First-principles data

Mo3CAs in Cmcm by PBEsol -> volume 13.4 Å³ per atom
OsCuC5N6O in I4mm, No. 107 by LAK (remark: doubtful: it includes the strain energy of another functional's geometry) -> formation energy 0.18 eV per atom